First-principles data

| Compound | Symmetry | System | Method | Resistivity times mean free path, ρλ (along c) [10⁻¹⁶ Ω m²] |
|---|---|---|---|---|
| HfNb2N3 | I4/mmm | on the lattice of HfZr2N3 | r2SCAN | 234.3 |
| NaAlGa | P4/nmm | - | PBEsol | 26.79 |